First-principles data

formula  space group  case  functional  remark  result
lattice diffusion of Cu in fcc Al  -  -  r2SCAN  this method missed its lab check  migration barrier of the Cu_Al–V_Al complex 0.65 eV
regular O atom near the a-Al2O3/a-InGa3Zn2O8 interface  -  0.4 Å into the amorphous Al2O3 from interface 2, total charge +1, reaction: O-H → H on another O, sought towards the channel's middle  HSE06  one path at one site in one model; the start is hardly a minimum; not checked against measurements  forward energy barrier 0.01 eV; total-energy change from initial to final state -0.90 eV
Si  Fd-3m  30° Shockley partial dislocation with an Ag interstitial, Burgers vector 1/6⟨112⟩, line along ⟨110⟩, glide plane (111), core structure: glide set, with its core atoms paired along the line, one defect per 15.4 Å of line  r2SCAN  this method missed its lab check  defect–dislocation interaction energy, attraction counted as positive, Fermi energy 0.14 eV above the valence band edge 1.33 eV; defect–dislocation interaction energy, attraction counted as positive, Fermi energy 0.73 eV above the valence band edge 1.45 eV
chlorine interstitial (Cl_i) in amorphous Ga-Zn oxide with Ga:Zn = 1:2  -  site where the -1 charge state is a chloride anion, Cl coordinated to three Zn atoms at 2.41, 2.42 and 2.47 Å, EF at the conduction band edge, with respect to 1/2 Cl2  HSE06  a learned potential made the glass; not checked against measurements; one site in one model  energy of formation for charge state -1 -1.77 eV
isolated slab with 4 metal-atom layers built from bulk ferroelectric Pca21 HfO2 in the (001) orientation  -  bulk P along [001], H2O surface density of 2 per 26 Å² on each of the two faces  r2SCAN+rVV10  not checked against measurements; it may have no barrier to the lower form; only metastable  mean cation–O bond length for 4-coordinate O on the positively polarized surface 2.20 Å; ⟨q_Bader⟩ of O_4c at the positive polar surface -1.34 e; average cation–OH bond length for 2-fold coordinated OH on the positive polar surface 2.19 Å; ⟨q_Bader⟩ for OH coordinated by 2 cations on the positive polar face -0.70 e
hydrogen interstitial (H_i) in amorphous In-Ga oxide with In:Ga = 1:5  -  EF at the CBM, referenced to ½H2  HSE06  a learned potential made the glass; not checked against measurements  root-mean-square deviation of the formation energy from its site average, charge +1 0.29 eV; standard deviation of E_form across sites for q = -1 (only the hydride included at q = -1) 0.26 eV
Σ3 (0001) twin boundary in corundum Al2O3  -  -  r2SCAN  not checked against measurements  specific grain boundary energy 0.724 J m⁻²; BFV (boundary free volume per unit area) 0.07 Å
the reaction SiHF* → SiH* + F* on Ni-terminated δ-Ni2Si(100) (axes b < a < c)  -  -  r2SCAN+rVV10//rev-vdW-DF2  the same calculation in rev-vdW-DF2 missed its lab check  forward barrier Ea,fwd, referenced to the adsorbed reactant 1.45 eV
reaction Co(CH3CH(CH2)NC(CH3)NCH(CH3)CH3)(iPr-amd)* → Co(iPr-amd)* + CH3CH(CH2)NC(CH3)NCH(CH3)CH3* on Co(0001)  -  iPr-amd: N,N'-diisopropylacetamidinate  RPBE//rev-vdW-DF2  this method puts whole depositions too far uphill  ΔEr (each adsorbed species calculated separately) -0.63 eV
the reaction Al(CH3)3* → Al(CH3)2* + CH3* on Al/Ni-terminated NiAl(110) precovered with 1.2 acac per nm²  -  1.64 nm² cell, acac: acetylacetonate  rev-vdW-DF2  -  d(Al–C) at the transition state for the bond being cleaved 2.86 Å; ν_imag of the transition state (magnitude, slab frozen) 69 1/cm; net Bader charge of the adsorbate at the transition state 0.07 e; ZPE correction to Ea,fwd -0.04 eV
CH3C(CH2)(CH3)N adsorbed on Mo/Si-terminated tetragonal MoSi2(110)  -  -  RPBE//rev-vdW-DF2  the same calculation in rev-vdW-DF2 missed its lab check  E_form (ref. CH4(g), NH3(g), H2(g)) 3.89 eV
non-crystalline Ta3N5  -  reaction Ta-N + HF → Ta-F + H-N of one molecule with one Ta-N bond, one bond chosen for a low-lying TS, d(Ta–N) = 1.96 Å, ∠Ta–N–Ta = 98° and 151° from this bond, 5 N on the attacked Ta, 3 Ta on the leaving N  rev-vdW-DF2 on r2SCAN+rVV10 geometries  the same calculation in r2SCAN+rVV10 missed its lab check on reaction energies; a learned potential made the glass; other bonds change too; the search is unsure in glasses with a metal; the molecule falls apart with no barrier; the attacked bond doesn't fully break  product-state energy with the free molecule plus empty glass as the zero of energy (negative = more stable) -0.75 eV
non-crystalline SiC hydrogenated to 42 at.% H (cell formula Si40C44H60)  -  reaction Si-Si + H2 → Si-H + H-Si of one molecule with one Si-Si bond, at one 2.28 Å bond picked as typical, with the attacked Si bonded to 2 C and 2 Si, and the leaving Si to 3 C and 1 Si at angles of 103°, 112° and 117° to the bond, at the transition state  r2SCAN+rVV10  the glass is a bond-switching model; other bonds change too; leaves out any barrier to the bond's final parting  Bader effective charge of the Si being attacked 2.13 e; Bader effective charge of the departing Si atom 2.50 e; Bader charge of the molecule's attacking hydrogen -0.49 e; Bader effective charge of the H atom that undergoes transfer -0.70 e
gas-phase EI fragmentation MoOCl4 + e⁻ → [MoOCl3]⁺ + Cl + 2e⁻  -  -  ωB97M-V//ωB97X-D3(BJ)  not checked against measurements  thermodynamic energy threshold E_thr at 0 K 10.67 eV
SiFI3 adsorbate on NiSi2(111), Si-terminated  -  -  detailed balance with unit sticking on rev-vdW-DF2  this method missed its lab check on binding energies  log₁₀ of the desorption rate coefficient in s⁻¹ at 200 °C 10.9; log₁₀ of the desorption rate coefficient in s⁻¹ at 300 °C 11.9; log₁₀ of the desorption rate coefficient in s⁻¹ at 400 °C 12.6
an isolated pair of neutral C and Br atoms  -  lowest electronic state found, relative to the separate atoms  scalar-relativistic Hartree-Fock  not checked against measurements  interaction energy at a separation of 0.125 Å 9940.1 eV; interaction energy at a separation of 0.15 Å 7161.1 eV; interaction energy at a separation of 0.2 Å 4102.2 eV; interaction energy at a separation of 0.25 Å 2616.4 eV; interaction energy at a separation of 0.3 Å 1797.3 eV; interaction energy at a separation of 0.35 Å 1250.0 eV
amorphous gallium zinc oxide with an atomic Ga:Zn ratio of 1:1  -  Zn atom (neighbours O at 1.93, 1.94, 1.96 and 2.33 Å; nearest metal Zn at 2.89 Å; 2.58 Å from the defect) at interstitial H (charge +1; as a hydroxyl; nearest metals Ga at 2.4 Å, Ga at 2.6 Å, Zn at 2.6 Å, Zn at 2.6 Å and Zn at 2.6 Å)  r2SCAN  not checked against measurements; a learned potential made the glass; includes a lasting rearrangement of the glass; without the cell's charged background, about 0.2 eV higher per unit of positive charge; with the core hole its sign may differ  initial-state Zn 1s binding energy relative to the average for zinc in the defect-free film 0.80 eV; initial-state Zn 1s core-level binding energy shift relative to the same atom in the defect-free structure 0.49 eV
C49 TiSi2  Cmcm  -  PBEsol + Boltzmann transport  the same calculation in r2SCAN missed its lab check  electrical resistivity due to phonon scattering at 673 K, current along a 31.9 μΩ·cm; phonon-limited electrical resistivity along b at 673 K 86.6 μΩ·cm; electron-phonon resistivity at 673 K along [001] 31.7 μΩ·cm; ρph,avg at 673 K (average over directions) 40.3 μΩ·cm
INT2 structure on the aqueous-phase pathway for Si–Ge scission of SiH2(GeH3)-GeH3 (a molecular model of SiGe) by the H2F3⁻ anion  -  3 further explicit waters, etchant at 1 mol/L, associative path; at this point: with the bond broken and a new group on the center  ωB97M-V/SMD//B3LYP-D4  -  WBI(Si–Ge_leaving) 0.08; IAO partial charge of the central Si 0.86 e; IAO atomic charge on the departing Ge atom -0.31 e; Si-F Wiberg bond order (new bond) 0.52
vaporization of solid MoOF4 to MoOF4(g)  -  chain-type crystal, SG P21/c, 8 f.u./primitive cell  rev-vdW-DF2  this method missed its lab check on differences between like compounds; this functional's sublimation energies depend on the pseudopotentials  E_sub (no ZPE or thermal corrections) 60.0 kJ mol⁻¹; ΔH_subl at T = 298 K 55.2 kJ mol⁻¹
the gas-phase dissociative electron attachment e⁻ + PtBr2(CO) → PtBr(CO) + Br⁻  -  -  CCSD(T)//ωB97X-D3(BJ)  not checked against measurements  thermodynamic energy threshold E_thr at 0 K -1.07 eV
EI fragmentation of gaseous Al(NH2) to Al⁺ (Al(NH2) + e⁻ → Al⁺ + NH2 + 2e⁻)  -  -  ωB97M-V//ωB97X-D3(BJ)  not checked against measurements  thermodynamic energy threshold E_thr at 0 K 10.09 eV
Si40O70 model of amorphous SiOₓ with x = 1.75  -  one Ar atom  transition-state theory on r2SCAN on r2SCAN+rVV10 geometries  not checked against measurements; the glass is a bond-switching model; may hold only below about 10^5 Pa; uncertain by an order of magnitude or more; a real film may be far more permeable  log10 permeability in mol/(m s Pa) at 25 °C (dilute-gas limit, median of 5 cells) -37.9
o-Hf0.75Zr0.25O2 (Pca2₁, polar) with 3.12% of O sites vacant and uncompensated  -  relaxed lattice parameters and positions (zero stress), one Hf24Zr8O62 SQS, no configurational averaging  r2SCAN  not checked against measurements  BH 210 GPa; Hill average of the shear modulus, μH 112 GPa
H-terminated Ge(100)-(2×1) (one H per dimer atom)  -  band of the Ge-H stretch of GeH bonded to three Ge (5 modes per cell) at the reacting site before the step Ge-H* + Hf(NEtMe)4 → Ge-Hf(NEtMe)3* + HNEtMe, cell area 1.3 nm²  rev-vdW-DF2  -  intensity-weighted centroid of the harmonic frequencies 1966 1/cm
reactant complex of the gas-phase protolysis NiCp2 + HCOOH → Ni(HCOO)Cp + CpH  -  triplet spin state  ωB97X-D3(BJ)  -  entropy relative to the separated reactants at 298 K and 1 bar -133.1 J/(mol K); Hirshfeld fragment charge (first reactant) 0.02 e; sum of atomic spin populations over the first reactant 2.00
isolated system of one neutral lithium atom and one neutral iron atom  -  lowest-energy state found, with respect to the isolated atoms  scalar-relativistic LDA  not checked against measurements  interaction energy at a separation of 1.3 Å 2.257 eV; interaction energy at a separation of 1.4 Å 1.158 eV; interaction energy at a separation of 1.5 Å 0.378 eV; interaction energy at a separation of 1.6 Å -0.243 eV; interaction energy at a separation of 1.8 Å -1.108 eV; interaction energy at a separation of 2 Å -1.540 eV
metal–insulator–metal stack of a-Ta2O5 between TiN(001) electrodes, with 5.2 more O atoms per nm²  -  heterointerface 1  r2SCAN  one small model of the interface; the same calculation in HSE06 failed its lab check  electron barrier height ΦB,n at the electrode/oxide interface 1.09 eV
Langmuir–Hinshelwood step cyclo[C(C(CH2)2)CH(O)CHC(CH)CHCH](a) + O(a) → cyclo[C(C(CH2)2)CH(O)CHC(C)CHCH](a) + OH(a) over Ru(0001)  -  -  rev-vdW-DF2  this method missed its lab check  energy barrier measured from the isolated adsorbed reactants 1.44 eV
bilayer MoSSe with the S–S interface (Se–Mo–S/S–Mo–Se) and AbA BcB stacking  -  stacking written from the bottom layer up, anion sites capitalized  rev-vdW-DF2  not checked against measurements  VBM relative to the vacuum level above -4.879 eV; E_CBM − E_vac (top side) -3.968 eV
amorphous In-Ga-Zn-O (In:Ga:Zn = 4:1:1)  -  In atom (with a share of the trapped electrons; neighbours O at 2.10, 2.16, 2.23 and 2.34 Å; nearest metal In at 2.74 Å; 4.59 Å from the defect) at interstitial H (charge -1; as a hydroxyl; nearest metals Ga at 2.5 Å, In at 2.6 Å, In at 2.7 Å, Ga at 2.8 Å and In at 3.1 Å)  r2SCAN ΔSCF  not checked against measurements; a learned potential made the glass; metals trap two of the electrons, and in HSE06 such forms are almost never as stable as charge +1; includes a lasting rearrangement of the glass; without the cell's charged background, about 0.2 eV higher per unit of positive charge  In 3d core-level shift (CLS) from the mean In binding energy in the pristine film -0.32 eV
bixbyite In2O3  Ia-3  F on O's site next to interstitial F, charge 0, atom: F with 3 In at 2.11 to 2.27 Å, 1 F at 2.38 Å and 2 O at 2.63 to 2.70 Å, part of the defect  PBEsol ΔSCF on r2SCAN geometries  such values missed their lab check, which had only other elements  F 1s core-level binding energy shift relative to substitutional F on the O site in charge state +1 -0.69 eV